DFT results

Cu4Au5Ge (P4/mmm)
functional: r2SCAN
density of states within about 0.2 eV of the Fermi energy: 0.291 states/eV per atom

FeAuSb4 (P21/c), (001) surface, 12.9 Å film
functional: LDA
density of states within about 0.2 eV of the Fermi energy: 0.489 states/eV per atom

ZrNi2Sn (Fm-3m), (110) surface, 11.0 Å film
functional: LDA
density of states within about 0.2 eV of the Fermi energy: 0.785 states/eV per atom

Ag3Al5 (Cm), (010) surface, 7.3 Å film
functional: HSE06
density of states within about 0.2 eV of the Fermi energy: 0.332 states/eV per atom

Lu2BiO2, (101) film, about 7 Å thick (on the ordered crystal's own axes), with La for the outermost Lu
functional: HSE06
density of states within about 0.2 eV of the Fermi energy: 0.202 states/eV per atom

PtAg (R-3m), (10-11) surface, 9.6 Å film
functional: MS-PBEl
density of states within about 0.2 eV of the Fermi energy: 0.737 states/eV per atom

Ti6C5O (C2/m), (010) surface, 4.5 Å film
functional: HSE06
density of states within about 0.2 eV of the Fermi energy: 0.369 states/eV per atom

Co4Cu (R-3m), (10-11) surface, 8.5 Å film
functional: N12
density of states within about 0.2 eV of the Fermi energy: 1.128 states/eV per atom
spin polarization near the Fermi level: -74.05 %
highest spin magnetic moment among all atomic sites: 1.729 Bohr magnetons

GaAgPd2 (P4/mmm), (110) surface, 8.2 Å film
functional: PBEsol
remark: doubtful
density of states within about 0.2 eV of the Fermi energy: 0.340 states/eV per atom

PdZrHfMg (P4mm), (110) surface, 11.5 Å film
functional: PBEsol
density of states within about 0.2 eV of the Fermi energy: 0.800 states/eV per atom

RhIrTi2 (Cmcm), (001) surface, 4.3 Å film
functional: BEEF-vdW
density of states within about 0.2 eV of the Fermi energy: 1.040 states/eV per atom

Pd3AsSe (C2/m), (001) surface, 12.8 Å film
functional: r2SCAN+rVV10
density of states within about 0.2 eV of the Fermi energy: 0.582 states/eV per atom

Al3AgMn2 (P4/mmm), (101) surface, 10.7 Å film
functional: r2SCAN
density of states within about 0.2 eV of the Fermi energy: 0.435 states/eV per atom
spin polarization near the Fermi level: -15.54 %
highest spin magnetic moment among all atomic sites: 3.975 Bohr magnetons

RuPt (P-6m2), (11-20) surface, 4.1 Å film
functional: WC
density of states within about 0.2 eV of the Fermi energy: 1.857 states/eV per atom

La6CO5 (C2/m), (010) surface, 16.4 Å film
functional: r2SCAN
density of states within about 0.2 eV of the Fermi energy: 0.480 states/eV per atom

Sc5GeTe4 (I4/m), (100) surface, 4.6 Å film
functional: r2SCAN
density of states within about 0.2 eV of the Fermi energy: 0.681 states/eV per atom

Sn2Hf6Ge (P-62m), (10-10) surface, 6.5 Å film
functional: PBEsol
density of states within about 0.2 eV of the Fermi energy: 1.321 states/eV per atom

Ir3FeRu (C2/m)
functional: LDA
density of states within about 0.2 eV of the Fermi energy: 1.008 states/eV per atom
spin polarization near the Fermi level: 10.88 %
highest spin magnetic moment among all atomic sites: 2.021 Bohr magnetons

Hf4CN (Cmmm), (010) surface, 15.1 Å film
functional: PBEsol
density of states within about 0.2 eV of the Fermi energy: 0.624 states/eV per atom

Nb2TaGe6 (C222)
functional: rev-vdW-DF2
density of states within about 0.2 eV of the Fermi energy: 0.414 states/eV per atom

TiLaGe (P4/nmm), (100) surface, 6.2 Å film
functional: PBEsol
density of states within about 0.2 eV of the Fermi energy: 1.220 states/eV per atom
spin polarization near the Fermi level: -10.92 %
highest spin magnetic moment among all atomic sites: 0.309 Bohr magnetons

CoPdSi (P4/nmm), (100) surface, 14.0 Å film
functional: r2SCAN+rVV10
density of states within about 0.2 eV of the Fermi energy: 0.569 states/eV per atom
spin polarization near the Fermi level: -22.02 %
highest spin magnetic moment among all atomic sites: 1.457 Bohr magnetons

GaNiZr (P-62m)
functional: r2SCAN+SOC
density of states within about 0.2 eV of the Fermi energy: 0.335 states/eV per atom

Ag4Pd3 (Immm), (010) surface, 4.0 Å film
functional: HSE06
density of states within about 0.2 eV of the Fermi energy: 0.384 states/eV per atom

In2Mg6N (Fm-3m)
functional: optB86b-vdW
density of states within about 0.2 eV of the Fermi energy: 0.452 states/eV per atom

Zr2Ag3 (I4/mmm)
functional: r2SCAN+SOC
density of states within about 0.2 eV of the Fermi energy: 0.439 states/eV per atom

ZrYPSe (R3m), (11-20) surface, 3.8 Å film
functional: LDA
density of states within about 0.2 eV of the Fermi energy: 0.985 states/eV per atom

YLa5As6 (C2/m), (010) surface, 12.8 Å film
functional: LDA
density of states within about 0.2 eV of the Fermi energy: 0.209 states/eV per atom

AgPdZr (I4mm), (110) surface, 12.3 Å film
functional: r2SCAN+SOC
density of states within about 0.2 eV of the Fermi energy: 0.569 states/eV per atom

PtSbSe (Pmn2_1), (010) surface, 10.3 Å film
functional: optB88-vdW
density of states within about 0.2 eV of the Fermi energy: 0.689 states/eV per atom

Zn2Pt3Ti2 (R-3m)
functional: PBEsol
density of states within about 0.2 eV of the Fermi energy: 0.580 states/eV per atom
elastic constant C11: 268.3 GPa
elastic constant C12: 145.4 GPa
elastic constant C13: 96.63 GPa
elastic constant C33: 264.1 GPa
elastic constant C44: 0.63 GPa

W2VSi6 (C222), (001) surface, 19.3 Å film
functional: HSE06
density of states within about 0.2 eV of the Fermi energy: 0.250 states/eV per atom